With SOGGA, we obtain for the point defect S_{O} in C2FeLiO6 (R-3, No. 148) (1 in 24) (remark: not the ground state; doubtful: it includes the strain energy of another functional's geometry) a substitution energy of 3.43 eV.
With GGA-PBEsol, we obtain for CdHg2S3(010) (Cc, No. 9) (12.4 Å film) a surface energy per unit area of 0.32 J/m^2.
Calculations on the point defect As_{N} in BiCsN (C2/m, No. 12) (1 in 8) with HSE (remark: doubtful: it includes the strain energy of another functional's geometry) yield a substitution energy of 1.15 eV.
Calculations on O3Sr(100) (Aea2, No. 41) (17.6 Å film) with mBEEF yield an electron affinity of 1.30 eV.
Calculations on CaGdLi2Pb2 (C2/m, No. 12) with GGA-PBEsol yield a magnetization M of 1.16 Bohr magnetons per atom.
Calculations on LaMg2Pt(010) (Cmcm, No. 63) (15.5 Å film) with r2SCAN+SOC yield a workfunction of 2.64 eV.
Calculations on Mo8TaTi3 (Immm, No. 71) with r²SCAN yield a unit-cell edge length a of 4.445 Å, a length of lattice vector b of 8.904 Å, a c of 9.612 Å, a mass per unit volume of 9.534 g cm⁻³, a mean nearest-neighbour (NN) spacing of 2.701 Å and a minimum nearest-neighbour distance of 2.664 Å.
Calculations on Ba3O8Sn2Sr (Amm2, No. 38) with HSE yield a formation enthalpy of -2.45 eV per atom.
Calculations on the (100) surface of Cu2NiO3 (Pmmn) (7.9 Å film) with GGA-PBEsol (remark: not the ground state; doubtful) yield a magnetization M of 0.05 Bohr magnetons per atom.
Calculations on AgGa5Mg4(101) (P4/mmm, No. 123) (8.9 Å film) with BEEF-vdW yield an electronic DOS in a window of about ±0.2 eV centered on the Fermi energy of 0.409 states/eV per atom.
With GGA-PBEsol, we obtain for the point defect S_{Te} in Hf3Te (P1, No. 1) (1 in 8) an electronic DOS in a window of about ±0.4 eV centered on the Fermi energy of 0.678 states/eV per atom.
Calculations on the point defect Bi_{W} in CrO4W (Cmmm, No. 65) (1 in 4) with r2SCAN+rVV10 (remark: not the ground state; doubtful: the cells may differ in a second way, such as a distortion that only some of them made, so their differences needn't come from the stated change) yield a substitution energy of 3.30 eV.
Calculations on the point defect V_{Ba}⁰ (next to 4 Ba and 4 Ca) in Ba9Ca2Sr (P4/mmm, No. 123) (24-atom cell, from the pure elements) with r²SCAN yield a formation energy of 1.31 eV.
With GGA-PBEsol, we obtain for KNaO6Ru2(001) (C2/c, No. 15) (6.8 Å film) (remark: not the ground state) a magnetization M of 0.10 Bohr magnetons per atom.
Calculations on MgO3V(010) (Cmcm, No. 63) (5.1 Å film) with HSE12s yield a highest spin magnetic moment among all atomic sites of 0.787 μ_B.
Calculations on the (001) surface of BaSO4 (Pnma) (7.1 Å film) with r²SCAN yield an IP of 7.00 eV.
With GGA-PBEsol, we obtain for Pd8Rh(110) (I4/mmm, No. 139) (5.8 Å film) a surface energy per unit area of 1.90 J/m^2.
With r2SCAN+rVV10, we obtain for ZrWSi (Pnma) (remark: doubtful: it includes the strain energy of another functional's geometry) a formation enthalpy of -0.69 eV per atom.
With r²SCAN, we obtain for the point defect Ag_{Pd} (site 1 of 2) in D022 NbPd3 (I4/mmm, No. 139) (1 in 27) a unit-cell edge length a of 3.911 Å, a c of 8.014 Å, an avg. dopant–NN distance (12 neighbors) of 2.810 Å and a lattice volume change on a per-atom basis of 0.394 %.
Calculations on AuCuRb2Te2(100) (C2/m, No. 12) (8.0 Å film) with HISS+SOC yield an IP of 4.12 eV.
With LAK, we obtain for CSe3Tl2 (C2/c, No. 15) (remark: doubtful: it includes the strain energy of another functional's geometry) a formation enthalpy of -0.04 eV per atom.
Calculations on C2In2TaTi3(11-20) (P3m1, No. 156) (6.2 Å film) with GGA-PBEsol yield an electronic DOS in a window of about ±0.2 eV centered on the Fermi energy of 0.704 states/eV per atom.
With r2SCAN+SOC, we obtain for the point defect V_{N}⁰ (next to 1 Al and 3 Ga) in Al3AsGaN3 (P3m1, No. 156) (32-atom cell, from the pure elements) a formation energy of 3.72 eV.
Calculations on Zr6C2N3O (C2/m) with MACE-MPA-0 (machine-learned potential) yield a K_0 of 247 GPa.
Calculations on Al2Ga2Mg (I4/mmm, No. 139) with r2SCAN+SOC yield an electronic DOS in a window of about ±0.2 eV centered on the Fermi energy of 0.265 states/eV per atom.
Calculations on a neutral Zn vacancy (next to 2 Hf and 10 Zn) in HfZn8 (I4/mmm) (27-atom cell) with r²SCAN yield an average outward relaxation of the first-neighbor shell around the defect of -0.043 Å and a largest displacement of a host atom of 0.141 Å.
Calculations on AuBr6Cs2Cu(100) (I4/mmm, No. 139) (11.3 Å film) with HSE yield an electron affinity of 4.91 eV.
Calculations on AsSb3Se8 (Cm, No. 8) with r2SCAN+D3(BJ) yield a hole effective mass (harmonic mean over directions) of 0.263 m0 and a formation energy referenced to the C2/m phases of AsSe2 and SbSe2 of 6.877 meV atom⁻¹.
With r2SCANh, we obtain for Br3ClH8La4 (Pm, No. 6) a calculated E_gap of 3.30 eV.
With optPBE-vdW, we obtain for Pb3SSe4Sn2(100) (I4/mmm, No. 139) (4.2 Å film) an IP of 4.86 eV.
With r²SCAN, we obtain for the point defect V_{Pt}⁰ (site 1 of 2) in PtTa (Pmma, No. 51) (24-atom cell) an electronic DOS in a window of about ±0.4 eV centered on the Fermi energy of 0.548 states/eV per atom.
Calculations on Ba3Cu2O6 (I4/mmm, No. 139) with r²SCAN (remark: doubtful: it includes the strain energy of another functional's geometry) yield a formation enthalpy of -1.89 eV per atom.